First-principles data

Crystal  Space group  Theory  Remark  Result
PtAg  Pmmn  AM05  -  computed VBM–CBM gap 0.00 eV
LaScCS  R3m  PET-OMat-S (machine-learned potential)  without LO-TO splitting  highest optical phonon frequency at Γ 460 cm⁻¹